marcasite-type osmium diantimonide / PET-MAD-S 1.6 (machine-learned potential) / lowest ω$_{opt}$(Γ) (< 0 if imaginary) 94.58 cm^-1
tetragonal Pb$_2$CdH$_6$ (I4/mmm) / PET-OMAD-S (machine-learned potential) / cell volume per atom 12.2 Å^3/atom
rhombohedral ZrTi$_2$MoN$_4$ (R3m) / PBEsol / cell volume per atom 10.0 Å^3/atom
Sr2TiFeO6 (Fm-3m) / WC (remark: doubtful) / mean density of states in a window of roughly ±0.2 eV centred on E$_F$ 0.341 states/eV per atom / spin polarisation of the electronic states near the Fermi level -98.81 % / maximum site-projected spin moment 1.647 μ_B
hexagonal InGaTe$_2$ (P6$_3$mc) / PET-OMat-S+D3(BJ) (machine-learned potential) / cell volume per atom 32.5 Å^3/atom
tetragonal Cu$_4$CoPtNi$_2$ (P4mm) / PET-OMat-S (machine-learned potential) / c$_{44}$ 119.3 GPa
TaHf2NbC4 (Pmmm) / PBEsol / E$_{form}$ 0.09 eV/atom
trigonal ZrMoCN (P3m1), +1.5% uniaxial strain along [0001] / PET-MAD-S 1.6 (machine-learned potential) / cell volume per atom 11.8 Å^3/atom
cubic LiRhAl$_2$ (Fm$\bar{3}$m), on the lattice of LiRhGa2 / r2SCAN / c$_{44}$ 104.9 GPa / Poisson's ratio (Hill) 0.281 / longitudinal acoustic velocity (polycrystalline average) 6.504 km s⁻¹ / shear sound speed (polycrystalline) 3.590 km s⁻¹ / Debye temperature (elastic) 499.6 K
cubic MnCd (Pm$\bar{3}$m) / PBE / mean nearest-neighbor separation 2.846 Å / a 3.286 Å / average of the 8 shortest interatomic distances from the Cd site 2.846 Å
rhombohedral HgSnAsBi (R3m), at 4 GPa / optB88-vdW / calculated energy gap 0.00 eV
trigonal YAl$_2$Si$_2$ (P$\bar{3}$m1), at 4 GPa / SevenNet-0 (machine-learned potential) / lowest ω$_{opt}$(Γ) (< 0 if imaginary) 127.1 cm^-1
tetragonal NbMo (P4/mmm), on the lattice of NbRh / PBEsol / basal-plane ρλ 4.154 10⁻¹⁶ Ω m² / ρλ along the c-axis 4.799 10⁻¹⁶ Ω m²
cubic indium (In) (Im$\bar{3}$m), -2% uniaxial strain along [111] / PBEsol / mean density of states in a window of roughly ±0.2 eV centred on E$_F$ 0.453 states/eV per atom / ⟨v$_F$⟩ 15.32 10⁵ m/s / strain energy E$_s$ 0.777 meV per atom / longitudinal stress in uniaxial tension (+) or compression (−) -0.578 GPa
hexagonal zinc germanium nitride (ZnGeN$_2$) (P$\bar{6}$m2) / PBE+D3(BJ) / E$_{form}$ 0.71 eV/atom
GeSb2S4, sheet / r2SCAN (remark: doubtful) / electron affinity χ 4.77 eV